| Compound | Theory | Remark | d(ad–Rh), shortest, most stable site [Å] | Elevation above the unadsorbed surface's outermost atom at the energetically lowest site [Å] | QTAIM (Bader) charge at the minimum-energy site [e] | Adatom local spin magnetic moment, magnitude, by Hirshfeld analysis at the energetically most favorable site [μB] |
|---|---|---|---|---|---|---|
| hafnium adatom on rhodium (110) | PBEsol | the adatom is metastable, as it's lower once it enters or rearranges the surface | 2.51 | 1.27 | 1.31 | 0.00 |